DFT results

Crystal  Space group  Case  Theory  Remark  Result
ordered WGe0.5Si1.5  Imma  -  MACE-MPA-0 (machine-learned potential)  -  lowest optical phonon at the zone centre (negative if imaginary) 124.8 cm⁻¹
CdHgZnS3  P3m1  (11-20) facet, 6.1 Å thick film  HSE06@PBE  -  ionization potential 6.55 eV
SiO2  P1  Al(Si) defect (site 3 of 4), 1 in every 8 substituted  PET-OMat-S+D3(BJ) (machine-learned potential)  -  substitution energy 2.38 eV
GaAl2N3  P6_3mc  V(Al)^{×} defect (site 2 of 2), pure-element reservoirs, 48-atom supercell  revTPSS  doubtful: it includes the strain energy of another functional's geometry  formation energy 8.77 eV
Zn2SeTe  P3m1  (11-20) surface, 8.3 Å film  GGA-PBEsol  -  ionization potential 5.52 eV
rocksalt SrTe  -  (110) facet, 11.9 Å thick film  PW91  doubtful: it includes the strain energy of another functional's geometry  surface energy 0.58 J/m²
LaRu2Al2B  P4/mmm  Mn substituting for Ru, 1 in 8  MACE-MPA-0 (machine-learned potential)  -  substitution energy 0.80 eV
NaTl-type LiCd  -  Hg(Cd) defect, dopant: Hg, 12.5%  LAK  -  density of states within about 0.4 eV of the Fermi level 0.304 states/eV per atom
SrCaTi2O6  I-42m  -  GGA-PBEsol  -  formation energy -3.22 eV per atom
ordered Zr0.5Ti0.5N  P2/m  B(N) defect (next to 2 Ti and 4 Zr), 1 in every 16 substituted  GGA-PBEsol  -  substitution energy 2.67 eV
ordered Ga0.5Al1.5O3  R3  Ge(Ga) defect, 1 in every 4 substituted  GGA-PBE  -  lattice constant a 4.892 Å; lattice constant c 13.28 Å; mean distance from the doped site to its 6 nearest neighbours 2.103 Å; change in volume per atom 1.101 %
SrFePdGe2  I-4m2  (100) facet, 4.2 Å thick film  GGA-PBEsol  -  mean distance to the nearest neighbour 2.536 Å; distance between the film's outermost nuclei 2.469 Å; shortest distance between two atoms 2.390 Å
LiBiCl2Br2  Cmmm  isolated sheet, 1-layer-thick film  PBE+D3(BJ)  -  ionization potential 6.71 eV
ScNbN2Br2  Pmm2  isolated sheet, 1-layer-thick film  PBE+D3(BJ)  -  calculated smallest direct gap 0.859 eV
ordered In0.8Ga0.2P  R3m  -  PET-OMat-S (machine-learned potential)  -  elastic constant C44 29.49 GPa; Poisson's ratio (Hill average) 0.268; Vickers hardness (empirical estimate) 4.981 GPa; longitudinal speed of sound in a polycrystal 4.822 km/s; transverse speed of sound in a polycrystal 2.713 km/s; elastic Debye temperature 306.0 K
Cd2ZnS2Se  I-4m2  (100) facet, 4.1 Å thick film  HSE06@PBE  -  calculated band gap 2.87 eV